Si-N cleavage reaction in the SiN_x wet etch by aqueous H2SO4 (model cluster Si(NH2)3-NH2), 1 M pre-complexed etchant, +3 explicit H2O, associative route by LC-ωPBE-D3(BJ)/SMD//B3LYP-D4 (remark: this method missed its lab check; the change with temperature is unreliable; ωB97M-V's Si-N barriers are far below those from measured etch rates) => log10 of the Eyring rate per bond in s⁻¹ (80 °C, 1 mol/L of preassociated etchant) 5.9, log10 of the Eyring rate per bond in s⁻¹ (160 °C, 1 mol/L of preassociated etchant) 7.5
aqueous cleavage of the Si-O bond of Si(OH)2-O in the ring Si(OH)2O(SiH2O)2 (a cluster model of strained SiO2) by F⁻, with 3 extra explicit water molecules and 1 M etchant, via an associative route by ωB97M-V/C-PCM//B3LYP-D4 (remark: this method missed its lab check; the change with temperature is unreliable) => log10 of the Eyring rate per bond in s⁻¹ (80 °C, 1 mol/L of etchant) 5.5
the aqueous oxidation of the Ga-P bond of GaCl2(H2O)-PH2 (a cluster model of GaP) by Br2, 3 further explicit waters, etchant at 1 mol/L, multistep oxidation by ωB97M-V/C-PCM//B3LYP-D4 (remark: this method missed its lab check; the change with temperature is unreliable; the metal has fewer neighbors than in many solids, so may react far more easily than its film; the metal may hold too few waters; ωB97M-V's barriers on metals are below measured ones) => log10 of the Eyring rate per bond in s⁻¹ (80 °C, 1 mol/L of etchant) 6.9
aqueous cleavage of the Hf-O bond of Hf(OH)3-OSi(OH)3 (a cluster model of a silicate of Hf) by water, extra explicit H2O: 3, medium: pure water, reaction: hydrolysis by r2SCAN-D4/SMD//B3LYP-D4 (remark: this method missed its lab check; the change with temperature is unreliable; the metal has fewer neighbors than in many solids, so may react far more easily than its film; the metal may hold too few waters; ωB97M-V's barriers on metals are below measured ones; forms with a further bridge, which can be much lower, were left out) => log10 of the Eyring rate per bond in s⁻¹ (80 °C, in pure water) 6.1, log10 of the Eyring rate per bond in s⁻¹ (160 °C, in pure water) 7.2
aqueous cleavage of the Ge-O bond of Ge(OH)2F-OSiH3 (a cluster model of SiGe's oxide) by H2O2 (keeping its O-O bond), with 3 extra explicit water molecules and 1 M etchant, via an associative route by ωB97M-V/C-PCM//B3LYP-D4 (remark: this method missed its lab check; the change with temperature is unreliable) => log10 of the Eyring rate per bond in s⁻¹ (80 °C, 1 mol/L of etchant) 4.5
aqueous cleavage of the Si-O bond of Si(OCH3)2(CH2OC(O)(CH2CH2CH3))-OCH3 by OH⁻, with 3 extra explicit water molecules and 1 M etchant, via an associative route by r2SCAN-D4/SMD//B3LYP-D4 (remark: this method missed its lab check; the change with temperature is unreliable) => log10 of the Eyring rate per bond in s⁻¹ (80 °C, 1 mol/L of etchant) 2.7
aqueous-phase scission of the germanium–sulfur bond in GeH2(OH)-SGeH3 (a molecular model for GeS2) by HBr, with 3 extra waters treated explicitly, 1 mol L⁻¹ preassembled etchant, direct pathway involving no adduct by PBE0-D3(BJ)/SMD//B3LYP-D4 (remark: this method missed its lab check; the change with temperature is unreliable) => log10 of the Eyring rate per bond in s⁻¹ (80 °C, 1 mol/L of preassociated etchant) 1.7
aqueous cleavage of the Si-H bond of Si(SiH3)(CH3)(OH)-H (a cluster model of silicon with carbon) by HF, with 3 extra explicit water molecules and 1 M etchant, via an associative route by DLPNO-CCSD(T)/CBS//B3LYP-D4 plus ωB97M-V/SMD solvation (remark: this method missed its lab check; the change with temperature is unreliable) => log10 of the Eyring rate per bond in s⁻¹ (80 °C, 1 mol/L of etchant) -1.1
the aqueous cleavage of the Si-F bond of Si(OSiH3)(OH)2-F (a cluster model of fluorinated SiO2) by OH⁻, 3 further explicit waters, etchant at 1 mol/L, associative path by r2SCAN-D4/SMD//B3LYP-D4 (remark: this method missed its lab check; the change with temperature is unreliable) => log10 of the Eyring rate per bond in s⁻¹ (80 °C, 1 mol/L of etchant) 5.6
the aqueous cleavage of the Si-O bond of Si(OH)3-OSiH3 (a cluster model of SiO2) by HF2⁻, 3 further explicit waters, etchant at 1 mol/L, associative path by DLPNO-CCSD(T)/CBS//B3LYP-D4 plus ωB97M-V/SMD solvation (remark: this method missed its lab check; the change with temperature is unreliable) => log10 of the Eyring rate per bond in s⁻¹ (80 °C, 1 mol/L of etchant) 3.2
NH4⁺-assisted Si–O cleavage by aqueous HF2⁻ in the Si(OH)F2-OSiH3 model of SiO2, 1 M pre-complexed etchant, +3 explicit H2O, associative route by LC-ωPBE-D3(BJ)/SMD//B3LYP-D4 (remark: this method missed its lab check; the change with temperature is unreliable) => log10 of the Eyring rate per bond in s⁻¹ (80 °C, 1 mol/L of preassociated etchant) 5.2
the aqueous cleavage of the Zr-N bond of Zr(OH)3-NH2 (a cluster model of the oxidised surface of a nitride of Zr) by HF, 3 further explicit waters, etchant at 1 mol/L, a path on which the metal first binds the new group by DLPNO-CCSD(T)/CBS//B3LYP-D4 plus ωB97M-V/SMD solvation (remark: this method missed its lab check; the change with temperature is unreliable; the metal has fewer neighbors than in many solids, so may react far more easily than its film; the metal may hold too few waters; ωB97M-V's barriers on metals are below measured ones) => log10 of the Eyring rate per bond in s⁻¹ (80 °C, 1 mol/L of etchant) 5.1
the aqueous cleavage of the Si-N bond of Si(NH2)3-N(SiH3)2 (a cluster model of silicon nitride) by two HF, 3 further explicit waters, etchant at 1 mol/L, its parts already together, associative path by LC-ωPBE-D3(BJ)/SMD//B3LYP-D4 (remark: this method missed its lab check; the change with temperature is unreliable; probably overstates the barrier, as another protonated group would leave first; another path, with a much lower barrier, may be taken instead; ωB97M-V's Si-N barriers are far below those from measured etch rates) => log10 of the Eyring rate per bond in s⁻¹ (80 °C, 1 mol/L of preassociated etchant) 1.6
reaction of the OH⁻ anion with Al(OH)F(H2O)–OAl(OH)2(H2O) (model compound for Al2O3) that cleaves the Al–O linkage in water, reactants plus 3 explicit H2O, etchant conc. 1 M, hydrolysis route by r2SCAN-D4/SMD//B3LYP-D4 (remark: this method missed its lab check; the change with temperature is unreliable; the metal has fewer neighbors than in many solids, so may react far more easily than its film; the metal may hold too few waters; ωB97M-V's barriers on metals are below measured ones; forms with a further bridge, which can be much lower, were left out) => log10 of the Eyring rate per bond in s⁻¹ (80 °C, 1 mol/L of etchant) 8.4
scission of the Si-N bond of Si(OH)2F-NHSiH3 (a Si3N4 model cluster) by HF2⁻ in aqueous solution, with 3 extra explicit water molecules and 1 M etchant, via an associative route by LC-ωPBE-D3(BJ)/SMD//B3LYP-D4 (remark: this method missed its lab check; the change with temperature is unreliable; ωB97M-V's Si-N barriers are far below those from measured etch rates) => log10 of the Eyring rate per bond in s⁻¹ (80 °C, 1 mol/L of etchant) 5.1
aqueous oxidation of the Si-As bond of Si(OH)3-AsH2 (a cluster model of arsenic-doped silicon) by peracetic acid, explicit solvation by 3 extra waters, 1 molar etchant, oxidation in more than one elementary step by PBE0-D3(BJ)/SMD//B3LYP-D4 (remark: this method missed its lab check; the change with temperature is unreliable; B3LYP-D4 and ωB97M-V disagree, so the saddle may be misplaced) => log10 of the Eyring rate per bond in s⁻¹ (80 °C, 1 mol/L of etchant) 1.4
reaction of the OH⁻ anion with Hf(OH)3–OHf(OH)3 (model compound for HfO2) that cleaves the Hf–O linkage in water, no further explicit waters, etchant at 1 mol/L, hydrolysis by ωB97M-V/C-PCM//B3LYP-D4 (remark: this method missed its lab check; the change with temperature is unreliable; the metal has fewer neighbors than in many solids, so may react far more easily than its film; the metal may hold too few waters; with so few waters the separated reactants lie too high, so the etchant seems too reactive; ωB97M-V's barriers on metals are below measured ones; forms with a further bridge, which can be much lower, were left out) => log10 of the Eyring rate per bond in s⁻¹ (80 °C, 1 mol/L of etchant) -5.4
aqueous cleavage of the Si-C bond of Si(OH)3-CH2OH (a cluster model of a low-k film, as made or after a plasma) by water, microsolvated by 3 additional waters, in pure water, associative channel by ωB97M-V/C-PCM//B3LYP-D4 (remark: this method missed its lab check; the change with temperature is unreliable) => log10 of the Eyring rate per bond in s⁻¹ (80 °C, in pure water) -13.2, log10 of the Eyring rate per bond in s⁻¹ (160 °C, in pure water) -10.1
aqueous cleavage of the Si-H bond of SiH-H on an edge of a ten-atom cage cut from silicon and capped with H, as on a (100) face (a cluster model of silicon) by OH⁻, with 3 extra explicit water molecules and 1 M etchant, via an associative route by r2SCAN-D4/SMD//B3LYP-D4 (remark: this method missed its lab check; the change with temperature is unreliable) => log10 of the Eyring rate per bond in s⁻¹ (80 °C, 1 mol/L of etchant) 1.8
HF2⁻ pathway for Si–O cleavage of the SiO_xN_y model cluster Si(OSiH3)2(NH2)-OSiH3 in water, with 3 extra explicit water molecules and 1 M etchant, via an associative route by LC-ωPBE-D3(BJ)/SMD//B3LYP-D4 (remark: this method missed its lab check; the change with temperature is unreliable; probably overstates the barrier, as another protonated group would leave first) => log10 of the Eyring rate per bond in s⁻¹ (80 °C, 1 mol/L of etchant) 1.5
GeH2(OH)–TeGeH3 + H2O (aqueous Ge–Te cleavage, GeTe cluster model), in neat water with 3 additional explicit waters, direct route without adduct formation by LC-ωPBE-D3(BJ)/SMD//B3LYP-D4 (remark: this method missed its lab check; the change with temperature is unreliable) => log10 of the Eyring rate per bond in s⁻¹ (80 °C, in pure water) 1.6, log10 of the Eyring rate per bond in s⁻¹ (160 °C, in pure water) 2.1
H3O⁺-assisted cleavage of the Si–N bond of Si(NH2)2(OH)-NH2 (a Si3N4 model cluster) by HF in water, 1 M pre-complexed etchant, +3 explicit H2O, associative route by PBE0-D3(BJ)/SMD//B3LYP-D4 (remark: this method missed its lab check; the change with temperature is unreliable; another path, with a much lower barrier, may be taken instead; ωB97M-V's Si-N barriers are far below those from measured etch rates) => log10 of the Eyring rate per bond in s⁻¹ (80 °C, 1 mol/L of preassociated etchant) 5.7
aqueous cleavage of the Si-O bond of Si((CH2)3NH2)(OH)2-OSiH3 (a cluster model of a low-k film or a silane's monolayer) by HF2⁻, with 3 extra explicit water molecules and 1 M etchant, via an associative route by LC-ωPBE-D3(BJ)/SMD//B3LYP-D4 (remark: this method missed its lab check; the change with temperature is unreliable) => log10 of the Eyring rate per bond in s⁻¹ (80 °C, 1 mol/L of etchant) 3.6
scission of the Si-N bond of Si(NHSiH3)2F-NHSiH3 (a Si3N4 model cluster) by HF2⁻ in aqueous solution, with 3 extra explicit water molecules and 1 M etchant, via an associative route by PBE0-D3(BJ)/SMD//B3LYP-D4 (remark: this method missed its lab check; the change with temperature is unreliable; ωB97M-V's Si-N barriers are far below those from measured etch rates) => log10 of the Eyring rate per bond in s⁻¹ (80 °C, 1 mol/L of etchant) 4.7